DFT (r2SCAN) predicts that YPdGa (space group P-6m2, #187) has a reflectance dip wavelength of 400 nm and a reflectance at the dip of 28 %.
DFT (r2SCAN) gives Sc4Ni2RhCu (space group R-3m, #166) a reflectance dip wavelength of 410 nm and a reflectance at the dip of 32 %.
DFT (r2SCAN) gives Ba3CaMg4 (space group P4/mmm, #123) a reflectance dip wavelength of 720 nm and a reflectance at the dip of 50 %.
DFT (r2SCAN) predicts that TiRhPtGa (space group I-4m2, #119) has a reflectance dip wavelength of 720 nm and a reflectance at the dip of 48 %.
DFT (r2SCAN) gives InTaSe2 (space group P-6m2, #187) a reflectance dip wavelength of 590 nm and a reflectance at the dip of 33 %.
DFT (r2SCAN) gives Mg2Cu5Zn5 (space group Pmmm, #47) a reflectance dip wavelength of 410 nm and a reflectance at the dip of 52 %.
DFT (r2SCAN) predicts that DyAgSi (space group P-62m) has a reflectance dip wavelength of 570 nm and a reflectance at the dip of 46 %.
DFT (r2SCAN) gives CaPt2B (space group P6222, #180) a reflectance dip wavelength of 390 nm and a reflectance at the dip of 40 %.
DFT (r2SCAN) gives Cu2BS3 (space group Cmc21, #36) a reflectance dip wavelength of 660 nm and a reflectance at the dip of 5 %.
DFT (r2SCAN) predicts that PbLaPaO2 (space group I4mm, #107) has a reflectance dip wavelength of 660 nm and a reflectance at the dip of 37 %.
DFT (r2SCAN) predicts that CaPdP (space group P-6m2) has a reflectance dip wavelength of 660 nm and a reflectance at the dip of 35 %.
DFT (r2SCAN) predicts that Ba2MgZn (space group P4/mmm, #123) has a reflectance dip wavelength of 690 nm and a reflectance at the dip of 46 %.